DFT results

initially bare cubic TaN(100), then modified (N replaced by 3 F: 5.2 per nm²), recoil ejection of F from the surface, outermost surface F, 2-fold coordinated to Ta, one run after a 6.396 eV kick straight out along the normal, lateral cell area 0.77 nm², 0 K by r²SCAN molecular dynamics (remark: the fragment may still share charge with the slab where its flight was stopped) -> F_restoring on F at t = 6.85 fs 2.60 eV/Å, F_restoring on F at t = 14.51 fs 2.37 eV/Å, F_restoring on F at t = 21.83 fs 1.85 eV/Å, F_restoring on F at t = 31.92 fs 1.16 eV/Å, F_restoring on F at t = 43.36 fs 0.57 eV/Å, F_restoring on F at t = 53.7 fs 0.38 eV/Å
initially bare TiN(100), then modified (N replaced by 3 F: 2.8 per nm²), recoil ejection of F from the surface, kick along the outward normal to the F atom, which has 4 F-Ti bonds to the surface and lies 2.13 Å below the highest atom, 0.71 nm² cell at 0 K, one trajectory after a recoil of 7.93 eV by r²SCAN molecular dynamics (remark: the fragment may still share charge with the slab where its flight was stopped) -> F_restoring on F at t = 54.36 fs 0.73 eV/Å, F_restoring on F at t = 65.52 fs 0.09 eV/Å